PET-OMat-S (machine-learned potential) run on CrMoN2 (Pmm2), +2% biaxial strain in the (001) plane finished: average volume per atom = 9.4 A^3/atom
MACE-MPA-0 (machine-learned potential) run on BaGaSnH (P3m1, #156), same cell size and shape as SrGaSnH finished: lowest optical-branch frequency at the BZ center (negative for an imaginary mode) = 108.2 cm-1
GGA-PBEsol run on AgNa4Cl5 (Immm, #71), -1.5% (001) biaxial strain finished: average volume per atom = 21.1 A^3/atom
EAM (force field) run on TiCu (P-6m2, #187) (remark: doubtful: it relaxed to a cell whose proportions differ from the given one's by over 8%) finished: Voigt–Reuss–Hill shear modulus = 33.45 GPa, E_Hill = 89.96 GPa, second-order elastic constant C11 = 137.1 GPa, second-order elastic constant C12 = 93.72 GPa, second-order elastic constant C13 = 55.79 GPa, second-order elastic constant C33 = 184.5 GPa [lab value: TiCu (amorphous): Young's modulus = 96.7 GPa (293 K)]